DFT results

According to harmonic transition-state theory on optB88-vdW//rev-vdW-DF2, the reaction IrO(EtCp)* → IrO* + (EtCp)* on Ir(100) (remark: the same calculation in rev-vdW-DF2 missed its lab check on barriers; an adsorbate's ring lies on the surface, and has nearly left its metal) has a log10(k<sub>f</sub>/s⁻¹) at 200 °C of 10.2, a log10(k<sub>f</sub>/s⁻¹) at 300 °C of 10.8 and a log10(k<sub>f</sub>/s⁻¹) at 400 °C of 11.3.

According to harmonic transition-state theory on r2SCAN+rVV10//rev-vdW-DF2, decomposition of adsorbed CH<sub>3</sub>NH to adsorbed CH<sub>3</sub> and adsorbed NH on Al/Ru-terminated RuAl(110) (remark: the same calculation in rev-vdW-DF2 missed its lab check on barriers; the slab's lower magnetic state isn't used) has a log10(k<sub>f</sub>/s⁻¹) at 200 °C of -0.1, a log10(k<sub>f</sub>/s⁻¹) at 300 °C of 2.2, a log10(k<sub>f</sub>/s⁻¹) at 400 °C of 3.9 and a lg(k<sub>rev</sub>/s⁻¹) at 300 °C, site-normalised, unit coverages of -5.4.

According to harmonic transition-state theory on rev-vdW-DF2, the reaction Ru(C6H6)(chd)* → Ru(C6H6)* + chd* on Ru(0001) precovered with 3.8 NH per nm² (1.59 nm² cell, chd: 1,3-cyclohexadiene) (remark: this method missed its lab check on clean surfaces' barriers; only an estimate, as no saddle converged; may be too fast, as any rise to the separated fragments isn't counted) has a log10(k<sub>f</sub>/s⁻¹) at 200 °C of -31.5, a log10(k<sub>f</sub>/s⁻¹) at 300 °C of -23.9, a log10(k<sub>f</sub>/s⁻¹) at 400 °C of -18.6 and a log10 of the reactive uptake coefficient at 300 °C, excluding site blocking by the layer of -31.4.

According to harmonic transition-state theory on optB88-vdW//rev-vdW-DF2, the reaction MoCp(CO)2(NO)* → Mo(CO)2(NO)* + (Cp)* on Mo(110) precovered with 4.6 NH per nm² (cell cross-section 1.75 nm^2) (remark: the same calculation in rev-vdW-DF2 missed its lab check on clean surfaces' barriers; an adsorbed state may be short-lived; the barrier may be far too high, as the path may not begin at the reactant's lowest pose; DFT didn't follow the whole path; may be too fast, as any rise to the separated fragments isn't counted) has a log10(k<sub>f</sub>/s⁻¹) at 200 °C of -12.9, a log10(k<sub>f</sub>/s⁻¹) at 300 °C of -8.3 and a log10(k<sub>f</sub>/s⁻¹) at 400 °C of -5.0.